{"compound": "RbTa₂Se₄", "space_group": "#187", "method": "DFT (PBE)", "cell volume per atom [Å3/atom]": 26.9}